First-principles data

| Formula | System | Method | Remark | Intrinsic activation barrier (referenced to the adsorbed reactants) [eV] | Barrier height relative to the separated reactants [eV] | Backward activation energy E_a,b (adsorbed products as reference) [eV] |
|---|---|---|---|---|---|---|
| Si(111) with a single hydrogen atom chemisorbed on each first-layer silicon atom | etch step (*Si)3Si• + HCl(g) → (*Si)3SiCl + H(g) (the dangling bond taking Cl from HCl), lateral cell size: 1.15 nm² | r2SCAN+rVV10 | this method missed its lab check on barriers; semilocal DFT tends to lower or remove radicals' barriers | 0.69 | 0.49 | 0.23 |